Simulation summary

Nb5Rh4B6 [Cc] by r2SCAN => magnetic moment 0.00 μB/atom
NaCuO2H [P3m1, trigonal] by a learned potential, on a structure that the potential relaxed and DFT didn't => V_MLIP (MLIP-relaxed geometry, not DFT-relaxed) 9.74 A^3/atom, formation energy from a machine-learning potential on its own relaxed structure without DFT relaxation -0.990 eV/atom, MLIP energy above competing phases (MLIP-relaxed structure, no DFT relaxation) 222 meV/atom